harmonic transition-state theory on rev-vdW-DF2 predicts that BHBr$_{2}$(ads) → BBr$_{2}$(ads) + H(ads) on the Mo(111) surface (remark: this method missed its lab check on barriers; only an estimate, as no saddle converged; further bonds break past the saddle) has a 300 °C reverse rate constant per site at unit coverages, log10(k/s⁻¹) of 10.3.